monoclinic HfO2 (#14), Ca at the Hf position neighboring Sn at the Hf position, charge -2, atom: Sn with 6 O at 1.97 to 2.15 Å, part of the defect by r2SCAN => ground-state Bader charge of Sn 2.54 e